Simulation summary

Compound & System & Functional & Remark & Fragmentation energy at 0 K [eV] \\
\hline
the gas-phase dissociation ZrF4(AsH3)⁻ (in loosely held pieces) → ZrF3(AsH3)⁻ (as loosely held pieces) + F & - & ωB97M-V//ωB97X-D3(BJ) & not checked against measurements & 6.30 \\
gas-phase dissociation Co(CO)(NO)(thf)⁺ → Co(NO)(thf)⁺ + CO & thf: tetrahydrofuran & ωB97M-V//ωB97X-D3(BJ) & not checked against measurements; spin-contaminated; a ground state's spin is unsure & 0.74 \\
the gas-phase dissociation Sb(SiMe3)Cl2⁺ → SbCl2 + SiMe3⁺ & - & ωB97M-V//ωB97X-D3(BJ) & not checked against measurements & 0.61 \\
the gas-phase dissociation Mn(OH)(acac)⁻ → Mn(acac)⁻ + OH & acac: acetylacetonato & ωB97M-V//ωB97X-D3(BJ) & not checked against measurements; spin-contaminated & 4.25 \\
the gas-phase dissociation Sn(OH)(iPr-amd)⁺ → Sn(iPr-amd) + OH⁺ & iPr-amd: N,N'-diisopropylacetamidinato & ωB97M-V//ωB97X-D3(BJ) & not checked against measurements & 9.65 \\
gas-phase dissociation HfH(NMe2)⁺ → HfH + NMe2⁺ (rearranged) & - & ωB97M-V//ωB97X-D3(BJ) & not checked against measurements & 3.43 \\
gas-phase dissociation ScH(NEtMe)2⁻ → Sc(NEtMe)2⁻ + H & - & ωB97M-V//ωB97X-D3(BJ) & not checked against measurements & 2.89 \\
gas-phase dissociation Hf(iPr)(NMe2)3⁻ → Hf(iPr)(NMe2)2 + NMe2⁻ & - & ωB97M-V//ωB97X-D3(BJ) & not checked against measurements; the ion is at best metastable & 3.17 \\
gas-phase dissociation MnCp(CO)(N2)⁻ → MnCp(N2)⁻ (as loosely held pieces) + CO & - & ωB97M-V//ωB97X-D3(BJ) & not checked against measurements; spin-contaminated; a ground state's spin is unsure & 0.67 \\
gas-phase dissociation ScCl3(NMe3)⁻ → ScCl3⁻ + NMe3 & - & ωB97M-V//ωB97X-D3(BJ) & not checked against measurements & 0.46 \\
gas-phase dissociation MnCp(CO)(PF3)⁻ → Mn(CO)(PF3) + Cp⁻ & - & ωB97M-V//ωB97X-D3(BJ) & not checked against measurements & 3.65 \\
gas-phase dissociation ZrCl3(hfac)⁻ → ZrCl3⁻ + hfac & hfac: hexafluoroacetylacetonato & ωB97M-V//ωB97X-D3(BJ) & not checked against measurements; a ground state's spin is unsure & 6.72 \\
gas-phase dissociation Mg(SiMe3)Cl⁻ → Mg(SiMe3)⁻ + Cl & - & ωB97M-V//ωB97X-D3(BJ) & not checked against measurements & 4.52 \\
the gas-phase dissociation PtHMe(cod)⁺ → PtMe(cod) + H⁺ & cod: 1,5-cyclooctadiene & ωB97M-V//ωB97X-D3(BJ) & not checked against measurements & 9.16 \\
gas-phase dissociation CoCp(chd)⁻ → CoCp⁻ + chd & chd: 1,3-cyclohexadiene & ωB97M-V//ωB97X-D3(BJ) & not checked against measurements; the double hybrid and the other functionals disagree; spin-contaminated; a structure keeps a stray imaginary mode & 1.66 \\
the gas-phase dissociation Sb(NHMe)3⁻ → Sb(NHMe)2 + NHMe⁻ & - & ωB97M-V//ωB97X-D3(BJ) & not checked against measurements; the ion is at best metastable & 1.82 \\